First-principles data

[r2SCAN+rVV10] Ho2NBr3 [C2/m] (remark: 4f levels left out): ΔE_hull = 6 meV per atom, ρ = 6.48 g/cm3
[r2SCAN] Eu2ThH8 [Immm]: absolute value of the nuclear quadrupole coupling constant of thorium = 519 MHz, maximum thorium nuclear quadrupole resonance (NQR) frequency = 153 MHz